With r2SCANh, we obtain for CuBi₃Ge₆O₁₈ (#1) a volume per atom of 14.7 A^3/atom.
Calculations on a (112) slab of dysprosium protactinium oxide DyPaO₄ (#141) with r2SCAN meta-GGA (remark: 4f levels left out) yield an ionization energy of 6.60 eV.
Calculations on the (321) surface of A15 Mo3Ge (Pm-3n) with r2SCAN meta-GGA yield a surface energy σ of 2.66 J/m^2.
With r2SCAN meta-GGA, we obtain for a (001) slab of mercury cadmium zinc sulfide Hg₂CdZnS₄ (#121) a surface energy σ of 0.25 J/m^2.
With HSE06 hybrid DFT, we obtain for the cadmium beryllium telluride Cd₃BeTe₄ (#215) a calculated minimum direct band gap of 2.03 eV, a calculated band gap in the presence of spin-orbit coupling of 1.73 eV, a density of 5.61 g/cm3 and an energy above the convex hull of competing phases of 37 meV/atom.
Calculations on ZrBa₂Se₂S₂ (#139) with HSE06 hybrid DFT yield a calculated minimum direct band gap of 1.15 eV and a calculated band gap in the presence of spin-orbit coupling of 1.04 eV.
With r2SCAN meta-GGA, we obtain for La4Zn2O (I4/mmm) a formation energy from the elements of -1.04 eV atom⁻¹.
Calculations on a neutral nitrogen vacancy (VN) in strontium zirconium nitride Sr₄ZrN₄ (#2) (N-rich limit) with r2SCAN meta-GGA yield an E_form of 2.45 eV.